First-principles data

the CuAl2-type TiN2(110) surface was studied in PBE, where its work function φ equals 4.86 eV.